Simulation summary

## Ni2CuAl (space group I4/mmm, no. 139), +0.5% biaxial strain in the (001) plane
HSE06 results
volume per atom: 11.4 A^3/atom

## Ni3In (space group Pm-3m), +2.4% uniaxial strain along [001]
HSE12 results
volume per atom: 13.0 A^3/atom

## AuAlS2 (space group Pccm, no. 49)
rev-vdW-DF2 results
volume per atom: 22.3 A^3/atom

## YPtP (space group P-6m2, no. 187)
mBEEF results
volume per atom: 18.8 A^3/atom

## CuInSSe (space group I212121, no. 24), -1.5% uniaxial strain along [001]
B3PW91 results
volume per atom: 23.2 A^3/atom

## CdBe5S5Se (space group P3m1)
r2SCAN results
volume per atom: 16.5 A^3/atom

## YTaN2O (space group Pmc21, no. 26)
r2SCAN results
volume per atom: 12.6 A^3/atom

## Ag2HgGeS4 (space group I-42m), -1% biaxial strain in the (001) plane
mBEEF results
volume per atom: 23.2 A^3/atom